[r2SCAN + SOC] MnTl2Te2 (space group #72): μ_orb of Mn (spins ∥ [1 0.03 0]) = 0.039 μB, μ_orb of Mn (spins ∥ [−0.10 1 0]) = 0.034 μB
[r2SCAN + SOC] ZnNi2Cr (space group #123): orbital moment μL of Cr for spins parallel to the c axis = -0.003 μB, μ_orb of Cr (spins ∥ a) = 0.004 μB
[r2SCAN + SOC] CaZrMn4Si4 (space group P4/mmm): orbital moment μL of Mn for spins parallel to the c axis = 0.021 μB, μ_orb of Mn (spins ∥ a) = 0.020 μB
[r2SCAN + SOC] RhCoTiSc (space group #99): μ_orb of Sc (spins ∥ a) = -0.005 μB, μ_orb of Ti (spins ∥ a) = -0.011 μB
[r2SCAN + SOC] CuMnLaSi2 (space group #119): orbital moment μL of Mn for spins parallel to the c axis = 0.005 μB, μ_orb of Mn (spins ∥ a) = 0.008 μB
[r2SCAN + SOC] TcRb2Cl6 (space group #225): orbital moment μL of Tc for spins parallel to the c axis = -0.019 μB, μ_orb of Tc (spins ∥ a) = -0.019 μB
[r2SCAN + SOC] Cu2PtFe (space group #25): orbital moment μL of Fe for spins parallel to the c axis = 0.061 μB, orbital moment μL of Pt for spins parallel to the c axis = 0.058 μB, μ_orb of Fe (spins ∥ a) = 0.055 μB
[r2SCAN + SOC] Ga3RhNi12 (space group #123): orbital moment μL of Rh for spins parallel to the c axis = 0.057 μB, μ_orb of Rh (spins ∥ a) = 0.072 μB
[r2SCAN + SOC] Zn2Ni15Zr2 (space group #166): μ_orb of Zr (spins ∥ a) = -0.006 μB
[r2SCAN + SOC] Al2Fe3Si (space group #194): orbital moment μL of Fe for spins parallel to the c axis = 0.051 μB, μ_orb of Fe (spins ∥ a) = 0.043 μB
[r2SCAN + SOC] MnCaRb2Br6 (space group #148): orbital moment μL of Mn for spins parallel to the c axis = 0.012 μB, μ_orb of Mn (spins ∥ a) = 0.012 μB
[r2SCAN + SOC] RaCrAs2O8 (space group #12): μ_orb of Cr (spins ∥ [1 −0.04 0.84]) = -0.044 μB, μ_orb of Cr (spins ∥ [−0.79 −0.27 1]) = -0.031 μB
[r2SCAN + SOC] La2MnAu3Ge4 (space group P-4m2): orbital moment μL of La for spins parallel to the c axis = -0.001 μB, orbital moment μL of Mn for spins parallel to the c axis = 0.006 μB, μ_orb of La (spins ∥ a) = -0.004 μB, μ_orb of Mn (spins ∥ a) = 0.014 μB
[r2SCAN + SOC] Fe4Ir2GaSi (space group P-4m2): orbital moment μL of Ir for spins parallel to the c axis = 0.021 μB, orbital moment μL of Si for spins parallel to the c axis = -0.003 μB, μ_orb of Ir (spins ∥ a) = 0.025 μB, μ_orb of Si (spins ∥ a) = -0.003 μB
[r2SCAN + SOC] rhombohedral CrCl3 (space group #148): orbital moment μL of Cr for spins parallel to the c axis = -0.015 μB
[r2SCAN + SOC] Ga2RhMn (space group #123): orbital moment μL of Mn for spins parallel to the c axis = 0.018 μB, orbital magnetic moment of manganese with spins along the b axis = 0.020 μB
[r2SCAN + SOC] PdCo5 (space group #65): orbital magnetic moment of palladium with spins along the b axis = 0.018 μB, μ_orb of Pd (spins ∥ a) = 0.025 μB
[r2SCAN + SOC] WMnZn2N4 (space group #121): orbital moment μL of Mn for spins parallel to the c axis = 0.002 μB, orbital moment μL of Mn with magnetisation parallel to [110] = 0.000 μB
[r2SCAN + SOC] L10 PtNi: orbital moment μL of Ni for spins parallel to the c axis = 0.052 μB, orbital moment μL of Pt for spins parallel to the c axis = 0.090 μB, μ_orb of Ni (spins ∥ a) = 0.016 μB, μ_orb of Pt (spins ∥ a) = 0.114 μB
[r2SCAN + SOC] Ca2CuFeO3Se (space group P4/nmm): orbital moment μL of Fe for spins parallel to the c axis = 0.016 μB, orbital moment μL of Fe with magnetisation parallel to [110] = 0.017 μB
[r2SCAN + SOC] BaSr2CoO5 (space group I4/mcm): orbital moment μL of Co for spins parallel to the c axis = 0.043 μB, μ_orb of Co (spins ∥ a) = 0.038 μB
[r2SCAN + SOC] CaEu(OH)2Br2 (space group P3m1): orbital moment μL of Eu for spins parallel to the c axis = -0.032 μB, μ_orb of Eu (spins ∥ a) = -0.014 μB
[r2SCAN + SOC] W2CrKO8 (space group #164): μ_orb of Cr (spins ∥ [−0.02 −0.04 1]) = -0.056 μB
[r2SCAN + SOC] TiFeZnLaO6 (space group #7): μ_orb of Fe (spins ∥ [1 0 0.13]) = 0.016 μB, μ_orb of Fe (spins ∥ [0.71 0 1]) = 0.016 μB
[r2SCAN + SOC] AcMoB2O6 (space group #148): orbital moment μL of Mo for spins parallel to the c axis = -0.059 μB, μ_orb of Mo (spins ∥ a) = -0.066 μB
[r2SCAN + SOC] SnAlPd4Mn2 (space group #166): orbital moment μL of Mn for spins parallel to the c axis = 0.012 μB, orbital moment μL of Al for spins parallel to the c axis = 0.001 μB, μ_orb of Mn (spins ∥ a) = 0.014 μB, μ_orb of Al (spins ∥ a) = 0.002 μB
[r2SCAN + SOC] Pd2MnSc (space group #123): orbital moment μL of Mn for spins parallel to the c axis = 0.011 μB, μ_orb of Mn (spins ∥ a) = 0.012 μB
[r2SCAN + SOC] InFe2Sc2 (space group #12): μ_orb of Sc (spins ∥ [0.32 0 1]) = -0.004 μB, μ_orb of Fe (spins ∥ [0.32 0 1]) = 0.072 μB, orbital magnetic moment of scandium with spins along the b axis = -0.005 μB, orbital magnetic moment of iron with spins along the b axis = 0.055 μB
[r2SCAN + SOC] Ir3CrY2 (space group #166): orbital moment μL of Cr for spins parallel to the c axis = -0.023 μB, μ_orb of Y (spins ∥ a) = -0.014 μB
[r2SCAN + SOC] Au5Mn2 (space group #12): μ_orb of Mn (spins ∥ [−0.38 0 1]) = -0.002 μB, orbital magnetic moment of manganese with spins along the b axis = 0.001 μB
[r2SCAN + SOC] ZnMnGe (space group #139): orbital moment μL of Mn with magnetisation parallel to [114] = 0.010 μB, μ_orb of Mn (spins ∥ [1 1 −0.05]) = 0.013 μB
[r2SCAN + SOC] Pt3Ni2Co (space group #65): orbital moment μL of Co for spins parallel to the c axis = 0.109 μB, μ_orb of Co (spins ∥ a) = 0.062 μB